Computed values

Task: estimate the HSE06+D3 result for C14H14F2N2OZn (space group P-1, triclinic).
Answer: theoretical smallest direct gap 2.829 eV

Task: estimate the LDA result for AgPtCu2 (space group P2/c, monoclinic) ((001) plane strained biaxially by +2%).
Answer: density of states within about 0.2 eV of the Fermi level 0.393 states/eV per atom